DFT results

ferroelectric Pca2_1 HfO$_2$(001) film sandwiched between W(110) electrodes under short-circuit conditions, 8 cation planes thick, bcc W strained to fit the film, abrupt single-domain model, polarization counted from cubic fluorite, with 1 O added for each outermost cation at its top interface, at the top electrode | TASK on r2SCAN+rVV10 geometries (remark: the same calculation in r2SCAN+rVV10 missed its lab check; includes any change in the interface's bonding) | change in the electron barrier on polarization switching (pointing away from the electrode minus toward it) 0.46 eV
ferroelectric Pca2_1 ZrO$_2$(001) film sandwiched between W(110) electrodes under short-circuit conditions, 8 cation planes thick, bcc W strained to fit the film, abrupt single-domain model, polarization counted from cubic fluorite, with 1/2 O removed and 1/2 N added for each outermost cation at its top interface, at the bottom electrode | LDA on r2SCAN+rVV10 geometries (remark: the same calculation in r2SCAN+rVV10 missed its lab check; includes any change in the interface's bonding) | change in the electron barrier on polarization switching (pointing away from the electrode minus toward it) -0.32 eV
ferroelectric Pca2_1 ZrO$_2$(001) film sandwiched between Hf(0001) electrodes under short-circuit conditions, 8-cation-plane film, Hf (hcp) strained to match, abrupt contacts, single-domain state, P vs. cubic fluorite | TASK on r2SCAN+rVV10 geometries (remark: the same calculation in r2SCAN+rVV10 missed its lab check; includes any change in the interface's bonding) | change in the electron barrier on polarization switching (pointing away from the electrode minus toward it) 0.12 eV
polar Pca2_1 Hf$_{0.5}$Zr$_{0.5}$O$_2$(001) slab between the Ta faces of two TaC(111) electrodes shorted together, 8 cation layers, ordered alloy, rock-salt TaC strained to match the film, abrupt interfaces, single domain, polarization referenced to cubic fluorite | r2SCAN+rVV10 (remark: this method missed its lab check; includes any change in the interface's bonding) | change in the electron barrier on polarization switching (pointing away from the electrode minus toward it) -0.76 eV | effective screening length -0.054 Å
ferroelectric t-PbZr$_{0.5}$Ti$_{0.5}$O$_3$(001) (P4mm) between (001)-oriented silver plates with no voltage across them, 16 cation planes thick, ending in (Zr,Ti)O2 below and PbO above, ordered alloy, fcc Ag strained to fit the film, single domain, at the bottom electrode | PBEsol on r2SCAN+rVV10 geometries (remark: the same calculation in r2SCAN+rVV10 missed its lab check; sensitive to the k-mesh; an interface reacted; a band edge may be pinned at the Fermi level; includes any change in the interface's bonding) | change in the electron barrier on polarization switching (pointing away from the electrode minus toward it) 1.58 eV
polar Pca2_1 Hf$_{0.5}$Zr$_{0.5}$O$_2$(001) slab between the Ta faces of two TaN(111) electrodes shorted together, 8 cation planes thick, ordered alloy, rock-salt TaN strained to fit the film, abrupt single-domain model, polarization counted from cubic fluorite, with 1/2 O removed and 1/2 F added for each outermost cation at its top interface, at the bottom electrode | LDA on r2SCAN+rVV10 geometries (remark: the same calculation in r2SCAN+rVV10 missed its lab check; an electrode reconstructed; includes any change in the interface's bonding) | change in the electron barrier on polarization switching (pointing away from the electrode minus toward it) -0.83 eV
ferroelectric Pca2_1 ZrO$_2$(001) film sandwiched between Mo(110) electrodes under short-circuit conditions, 8 cation planes thick, bcc Mo strained to fit the film, abrupt single-domain model, polarization counted from cubic fluorite, with 1 O added for each outermost cation at its top interface, at the bottom electrode | LDA on r2SCAN+rVV10 geometries (remark: the same calculation in r2SCAN+rVV10 missed its lab check; includes any change in the interface's bonding) | change in the electron barrier on polarization switching (pointing away from the electrode minus toward it) 0.01 eV
a shorted capacitor of polar (Pca21) Hf0.5Zr0.5O2 (111) between Ir(111) electrodes, 6 cation planes thick, ordered alloy, fcc Ir strained to fit the film, abrupt single-domain model, polarization counted from cubic fluorite, with 1 O removed for each outermost cation at its top interface, at the top electrode | PBEsol with a finer k-mesh on r2SCAN+rVV10 geometries (remark: the same calculation in r2SCAN+rVV10 missed its lab check; includes any change in the interface's bonding) | change in the electron barrier on polarization switching (pointing away from the electrode minus toward it) 0.23 eV